DFT results

lithium contact to boron phosphide (001) | DFT-r2SCAN | interface energy -0.593 J/m²
niobium diboride contact to In<sub>2</sub>AsP(001) | DFT-r2SCAN | interface energy 1.28 J/m²
rhodium contact to InGaAs<sub>2</sub>(110) | DFT-r2SCAN | interface energy -0.137 J/m²
diplatinum silicide contact to Cd<sub>2</sub>SeTe(001) | DFT-r2SCAN | interface energy 1.03 J/m²
Ta on Cd2SeTe(001) | DFT-r2SCAN | interface energy 0.328 J/m²
Na on In2AsP(110) | DFT-r2SCAN | interface energy -0.888 J/m²
lanthanum contact to InAlAs<sub>2</sub>(110) | DFT-r2SCAN | interface energy -3.42 J/m²
molybdenum contact to CdZnTe<sub>2</sub>(001) | DFT-r2SCAN | interface energy 1.37 J/m²